{"compound": "bare amorphous HfO2", "system": "surface O atom (bonded to H and 2 Hf; 0.5 Å below the adsorbate-free surface's top heavy atom) beside reacted EtSH (split into C2H5S (on Hf) and H (on O)), coverage 0.84 per nm²", "method": "PBEsol ΔSCF on r²SCAN+rVV10 geometries", "remark": "its lab check passed, but had no case like this; one small patch, and a learned potential made the glass; other products may be lower", "binding energy E_b of the oxygen 1s level with respect to the vacuum level of the surface without adsorbates (calibrated to one measured line) [eV]": 536.99, "O 1s binding energy shift relative to the substrate peak [eV]": 1.21}